compound, symmetry, system, theory, remark, surface energy [J/m2]
Cs3K2AuAs2, R-3m, "(11-20) surface, 8.9 Å film", r²SCAN+SOC, doubtful: it includes the strain energy of another functional's geometry, 0.4
KAuCdS₂, #13, "(0 1 0) slab, film thickness 5.3 Å", hybrid DFT (HSE06), -, 0.5
TiPdCuIn, #216, "(1 1 0) slab, film thickness 11.1 Å", hybrid DFT (HSE06), doubtful: it includes the strain energy of another functional's geometry, 1.6
YbFeGe, #12, "(0 1 0) slab, film thickness 4.1 Å", hybrid DFT (HSE06), doubtful: it includes the strain energy of another functional's geometry, 1.0
BaCaZnIn, #216, "(1 1 0) slab, film thickness 5.5 Å", PET-OMat-S (machine-learned potential), -, 0.3
Zr8Au, I4/mmm, "(001) surface, 6.3 Å film", r²SCAN+SOC, doubtful: it includes the strain energy of another functional's geometry, 1.6
PdHg, #198, "(0 0 1) slab, film thickness 10.4 Å", hybrid DFT (HSE06), doubtful: it includes the strain energy of another functional's geometry, 0.7
La₂Pd₆Al, #166, "(101̄1) slab, film thickness 9.6 Å", DFT (PBEsol), -, 1.3
Sc₃Au₂Cu, #123, "(1 1 0) slab, film thickness 9.4 Å", hybrid DFT (HSE06), doubtful: it includes the strain energy of another functional's geometry, 1.3
La4CoBi2, I4/mmm, "(100) surface, 5.0 Å film", DFT (PBEsol), -, 0.8
potassium tin tribromide, #63, "(1 0 0) slab, film thickness 6.4 Å", PET-OMAD-S (machine-learned potential), -, 0.2
ZrAgZn₂, #225, "(1 1 0) slab, film thickness 9.0 Å", DFT (PBEsol), -, 1.5
Cd₄S₃Se, #31, "(1 1 0) slab, film thickness 10.9 Å", DFT (PBEsol), -, 0.4
Y₃ScAl₄, #123, "(1 1 0) slab, film thickness 7.4 Å", DFT (r2SCAN), -, 1.2
Y₃IrNi₂Al₃, #189, "(101̄0) slab, film thickness 6.0 Å", PET-OMat-S (machine-learned potential), -, 1.3
TiCoPtGa, I-4m2, "(100) surface, 7.7 Å film", PET-OMat-S (machine-learned potential), -, 1.9
RhAu8, I4/mmm, "(001) surface, 6.1 Å film", DFT (PBEsol), -, 1.4
Sb₄SeTe₅, #44, "(1 0 0) slab, film thickness 8.7 Å", SG4, doubtful: it includes the strain energy of another functional's geometry, 0.2
Ca₂Pd₂Cu, #43, "(1 0 0) slab, film thickness 9.6 Å", hybrid DFT (HSE06), doubtful: it includes the strain energy of another functional's geometry, 1.0
Y5ZrSb6, C2/m, "(010) surface, 6.4 Å film", hybrid DFT (HSE06), doubtful: it includes the strain energy of another functional's geometry, 1.2
SrAgIn, #189, "(101̄0) slab, film thickness 13.5 Å", r²SCAN+SOC, doubtful: it includes the strain energy of another functional's geometry, 0.7
InNiO₃, #161, "(112̄0) slab, film thickness 7.8 Å", PET-OMat-S (machine-learned potential), -, 1.0
La₂SnSe₅, #55, "(1 0 0) slab, film thickness 8.1 Å", DFT (LDA), doubtful: it includes the strain energy of another functional's geometry, 0.5
ScHf₂Si₂, #127, "(1 0 0) slab, film thickness 10.5 Å", r²SCAN+SOC, doubtful: it includes the strain energy of another functional's geometry, 2.2
Sr₄Au₂N, #139, "(0 0 1) slab, film thickness 15.7 Å", HISS, doubtful: it includes the strain energy of another functional's geometry, 0.4
PuSbTe, #129, "(1 0 0) slab, film thickness 10.7 Å", DFT (r2SCAN), doubtful: it includes the strain energy of another functional's geometry, 0.8
K2TeBr4I2, C2/m, "(001) surface, 19.3 Å film", GAM, doubtful: it includes the strain energy of another functional's geometry, 0.1
ZrNiGe, #62, "(0 0 1) slab, film thickness 7.3 Å", hybrid DFT (HSE06), doubtful: it includes the strain energy of another functional's geometry, 2.6
WNi3, I4/mmm, "(100) surface, 7.1 Å film", DFT (PBEsol), -, 3.0
SrLa₄Te₅, #139, "(1 0 0) slab, film thickness 9.1 Å", BEEF-vdW, doubtful: it includes the strain energy of another functional's geometry, 0.7
Rh₈Ni, #139, "(1 1 0) slab, film thickness 22.5 Å", hybrid DFT (HSE06), doubtful: it includes the strain energy of another functional's geometry, 2.6
Ba2GaSnAs, P21/m, "(010) surface, 9.2 Å film", WC, doubtful: it includes the strain energy of another functional's geometry, 0.7